Calculated properties

| Crystal | System | Theory | Remark | Oxygen-17 quadrupolar coupling C_Q [MHz] |
|---|---|---|---|---|
| amorphous In-Ga-Zn-O (In:Ga:Zn = 5:1:6) | O atom (bonded to 2 In and 2 Zn; 3.20 Å from the defect) at an O vacancy (charge +2; the missing O was bonded to 1 In and 3 Zn; nearest metals Zn at 2.0 Å, In at 2.3 Å, Zn at 2.4 Å, Zn at 2.5 Å and In at 3.6 Å) | LAK on r2SCAN geometries | such values missed their lab check; a learned potential made the glass | -1.43 |
| amorphous In-Ga-Zn oxide (In:Ga:Zn = 1:3:2) | O atom (bonded to 2 In, 1 Ga and 1 Zn; 2.58 Å from the defect) at an O vacancy (charge 0; the missing O was bonded to 3 In and 1 Ga; nearest metals Ga at 1.7 Å, In at 2.2 Å, In at 2.5 Å, In at 2.6 Å and Zn at 3.1 Å) | LAK on r2SCAN geometries | such values missed their lab check; a learned potential made the glass | 3.43 |
| amorphous In-Ga-Zn oxide (In:Ga:Zn = 3:1:2) | O atom (bonded to 1 In, 1 Ga and 1 Zn; 2.87 Å from the defect) at interstitial H (charge +1; as a hydroxyl; nearest metals Zn at 2.3 Å, Zn at 2.5 Å, Zn at 2.5 Å, In at 2.6 Å and In at 2.7 Å) | LAK on r2SCAN geometries | such values missed their lab check; a learned potential made the glass; the sign means little, as η is near 1 | -4.91 |
| amorphous In-Ga-Zn-O (In:Ga:Zn = 2:1:3) | O atom (bonded to 1 Ga and 3 Zn; 3.77 Å from the defect) at interstitial H (charge -1; as a hydroxyl; nearest metals Zn at 2.4 Å, Zn at 2.5 Å, In at 2.6 Å, In at 2.6 Å and In at 2.7 Å) | HSE06 on r2SCAN geometries | such values missed their lab check; a learned potential made the glass; metals trap two of the electrons, and in HSE06 such forms are almost never as stable as charge +1; includes a lasting rearrangement of the glass | -2.54 |
| amorphous In-Ga-Zn oxide (In:Ga:Zn = 4:2:3) | O atom (bonded to 4 In at 2.09 to 2.22 Å), defect-free, quenched sample 5 | LAK on r2SCAN geometries | such values missed their lab check; a learned potential made the glass | 2.37 |
| low-density non-crystalline InGaZnO<sub>4</sub> (mass density 5.24 g/cm³) | O atom (bonded to 1 In and 2 Ga; 3.46 Å from the defect) at interstitial H (charge +1; as a hydroxyl; nearest metals Ga at 2.5 Å, Zn at 2.7 Å, In at 2.9 Å, Ga at 3.0 Å and In at 3.0 Å) | HSE06 on r2SCAN geometries | such values missed their lab check; a learned potential made the glass | 5.95 |
| amorphous In-Ga-Zn oxide (In:Ga:Zn = 3:1:1) | O atom (bonded to 2 In and 2 Ga at 2.01 to 2.19 Å), defect-free, quenched sample 1 | r2SCAN with semicore states | such values missed their lab check; a learned potential made the glass | -0.79 |
| amorphous In-Ga-Zn-O (In:Ga:Zn = 2:1:1) | O atom (bonded to 2 In, 1 Ga and 1 Zn; 3.37 Å from the defect) at an O vacancy (charge 0; the missing O was bonded to 4 In; nearest metals In at 1.9 Å, In at 2.2 Å, In at 2.6 Å, In at 2.7 Å and Zn at 3.2 Å) | LAK on r2SCAN geometries | such values missed their lab check; a learned potential made the glass | 2.59 |